KTlPb2I6 [C2/m] (2 + 2 superlattice) was studied in r2SCAN, where its average distance d_avg from Tl to the 8 nearest atoms equals 3.703 Å and its average distance d_avg from K to the 8 nearest atoms equals 3.729 Å.